Computed values

| formula | case | theory | remark | trap energy E_T − E_v in Si₀.₇₅Ge₀.₂₅ band-edge reference, vertical transition -1 → 0 [eV] | E_rel (q: -1 → 0, after the vertical transition) [eV] | total mass-weighted displacement, 0/-1 [amu^½ Å] |
|---|---|---|---|---|---|---|
| Si₂O≡Si• centre near the interface of SiO₂ on Si₀.₇₅Ge₀.₂₅(001) pseudomorphically strained to Si | 0.8 Å into the Si0.75Ge0.25 from interface 2 | DFT-HSE06 | one site in one model; one charge is only metastable; this method failed its lab check on Si and SiC | 0.66 | 0.39 | 6.1 |
| interstitial hydrogen near the interface of a pseudomorphic Si₀.₇₅Ge₀.₂₅ layer on Si(001) | 6.8 Å into the Si from interface 1, bonded to 2 Si at charge +1, bonded to 1 Si at charge -1 | DFT-HSE06 | one site in one model; a metastable level; this method missed its lab check; includes rebonding | 0.06 | 0.31 | 5.7 |